crystal; case; method; remark; result
clean (0001) facet of Ru; "reaction MoO2Cl2 → MoO2Cl2* (between the inhibitors) at a full inhibitor layer of bis(dimethylamino)dimethylsilane (bound by SiMe2(NMe2)2 → SiC6H17N2* + ½ H2; 1.9 per nm²), 1.57 nm² cell, gas at 10 Pa"; transition-state theory on rev-vdW-DF2//r2SCAN+rVV10; "not checked against measurements; from a constrained structure, not a true saddle; the adsorbed precursor is ionized, so this holds only at about one per cell; the inhibitors move aside, over an unknown barrier; the top may be a constrained point on the way into the layer; with estimated vibrations"; "Arrhenius activation energy of the reaction from the adsorbed state (400 °C) 0.24 eV; log10 of the rate constant of the reaction from the adsorbed state in s⁻¹ (400 °C) 10.4"
amorphous InGaZnO4 of low density (4.75 g/cm³); "H atom (neighbours Zn at 1.64 Å (which has 3 O), In at 2.12 Å (4 O), Zn at 2.13 Å (4 O); nearest O at 2.48 and 2.61 Å) at interstitial H (charge -1; as H on metal; nearest metals Zn at 1.6 Å, In at 2.1 Å, Zn at 2.1 Å, Ga at 3.0 Å and In at 3.2 Å)"; LAK on r2SCAN geometries; "such values missed their lab check, which had only other elements; a learned potential made the glass; usually not the lowest form at this charge"; "quadrupole coupling C_Q of ²H 0.051 MHz; field-gradient asymmetry η 0.61"